First-principles data

With r²SCAN, we obtain for GaInLa [P3m1, #156] a quadrupole coupling size (In) of 13.9 MHz, a highest NQR line (In) of 2.31 MHz, a field gradient Vzz (Ga) of 0.89 ×10²¹ V/m², a field gradient's asymmetry (Ga) of 0.00, a quadrupole coupling size (Ga) of 3.68 MHz and a highest NQR line (Ga) of 1.84 MHz.

With r2SCAN+U+rVV10, we obtain for Ca3MnCl8 [R-3m] a quadrupole coupling size (Mn) of 9.60 MHz and a highest NQR line (Mn) of 2.88 MHz.